Formula & Space group & Case & Method & Remark & Total energy with respect to the Cm configuration with 29% unlike-atom pairs [meV atom⁻¹] \\
\hline
GaInSc$_{2}$O$_{6}$ & P1 & P1 site ordering, fraction of unlike pairs = 57% & PBE & doubtful: the cells may differ in a second way, such as a distortion that only some of them made, so their differences needn't come from the stated change & -9.908 \\